DFT results

| crystal | space group | method | remark | E<sub>f</sub> [eV per atom] |
|---|---|---|---|---|
| CsVCl6 | F-43m | r2SCAN | - | -1.5 |
| La<sub>4</sub>ZrN<sub>5</sub> | I4/m | r2SCAN-L | - | -1.6 |
| SbGa<sub>4</sub>NAs<sub>4</sub> | R3m | rMS-RPBEl | doubtful: it includes the strain energy of another functional's geometry | -0.1 |
| C<sub>2</sub>H<sub>8</sub>BrN | C2/m | PET-MAD-S 1.6+D3(BJ) (machine-learned potential) | - | -0.3 |
| BaSrMgS2I2 | Cmmm | PBEsol | - | -1.9 |
| CuGa<sub>4</sub>AlTe<sub>8</sub> | P-42m | PBEsol+D3 | doubtful: it includes the strain energy of another functional's geometry | -0.2 |
| CaSbS<sub>3</sub> | R-3 | r2SCAN+rVV10 | doubtful: it includes the strain energy of another functional's geometry | -1.0 |
| C<sub>14</sub>N<sub>2</sub>H<sub>6</sub>SeS | P1 | rVV10 | - | 0.0 |